Simulation summary

Compound & Space group & Method & Atomic volume [Å^3/atom] \\
\hline
MgSn3Ge2Si2N8 & P1 & PBE & 13 \\